First-principles data

crystal & space group & system & method & result & experimental value \\
\hline
Co$_6$TaTi & P4/mmm & - & r²SCAN & density ρ 10.62 g cm⁻³; mean nearest-neighbour distance 2.512 angstrom; cell length a 3.572 angstrom; unit cell dimension c 7.138 angstrom; mean distance between the titanium site and the 12 closest atoms 2.513 angstrom & - \\
CdInGaSe2Te2 & C2 & at 4 GPa & AK13 & computed band gap 2.01 eV & - \\
CuInSe$_2$ & P-4m2 & -3% biaxial strain parallel to (001) & PBEsol & computed band gap 0.00 eV & unstrained CuInSe2 (chalcopyrite, I-42d): band gap = 1.04 eV \\
IRb & F-43m & - & PET-OMAD-S (machine-learned potential) & relative energy (rocksalt phase = 0) 100.2 meV per atom & - \\
InS$_3$Sc & P2$_1$/m & +1.5% uniaxial deformation along [010] & PET-OMat-S+D3(BJ) (machine-learned potential) & volume 23.7 Å³/atom & - \\
rock-salt HfN & Fm-3m & - & r2SCAN+SOC & density of electronic states g(E) within roughly 0.4 eV on either side of the Fermi level 0.289 states/eV per atom & - \\
CsMgNaSe$_2$ & I-4m2 & - & vdW-DF3-opt2 & enthalpy of formation -1.25 eV atom⁻¹ & - \\
hexagonal CdSe & - & - & GW (G0W0@PBEsol) & computed min. direct gap 1.220 eV & band gap = 1.7 eV (hexagonal) \\